In2 N1 P4 Sc3 (Cm, monoclinic) by PET-OMAD-S (machine-learned potential) => shear modulus (Hill average) 29.34 GPa, Young's modulus (Hill average) 78.72 GPa, highest zone-centre vibration of the computed cell 486.7 cm⁻¹, Poisson's ratio (Hill average) 0.342, longitudinal speed of sound in a polycrystal 5.185 km/s, transverse speed of sound in a polycrystal 2.543 km/s
As1 C2 Hf4 S1 (P-6m2, hexagonal) by PBEsol => density 11.73 g/cm³, mean distance to the nearest neighbour 2.385 Å, lattice constant a 3.363 Å, lattice constant c 12.21 Å, mean distance from the As site to its 12 nearest neighbours 3.039 Å